FeNi2Se4 [C2/m] / r2SCAN+rVV10 / ρ_calc 6.62 g/cm^3 / decomposition energy (negative if stable) 34 meV/atom / cohesion energy 4.00 eV per atom / N(EF) 0.46 per eV per atom
LuAgTe2 [P3m1] / HSE06 / calculated band gap 1.82 eV
CuOsRu2 [P-6m2] / r2SCAN / volume per atom 13.3 Å³/atom
SrCsTeCl [P4/mmm] / r2SCAN+rVV10 / formation enthalpy -2.14 eV per atom
WNb3GdC5 [R3m] / r2SCAN / volume per atom 11.8 Å³/atom
MoO3·2H2O [Cm] / r2SCAN+D4 / magnetization M 0.00 μB/atom
MnSO3·H2O [C2] / r2SCAN+U / magnetization M 0.00 μB/atom
lithium metaborate dihydrate (LiH4BO4) [P2] / r2SCAN+rVV10 / formation enthalpy -1.66 eV per atom [observed: LiH4BO4 (Pbca): formation enthalpy -1627.5 kJ/mol, or -1.6867 eV/atom]
MgBa2O3 [Immm] / r2SCAN / ρ_calc 5.44 g/cm^3 / decomposition energy (negative if stable) 186 meV/atom / cohesion energy 5.03 eV per atom
Ni2WTiB2 [Pmn21] / r2SCAN / ρ_calc 10.06 g/cm^3 / decomposition energy (negative if stable) 35 meV/atom / cohesion energy 6.31 eV per atom / N(EF) 0.16 per eV per atom
MnHfH3 [Cmcm] / r2SCAN / volume per atom 7.9 Å³/atom
TbMg6 [R-3m], no spin / PBE / elastic shear modulus 15 GPa / E 40 GPa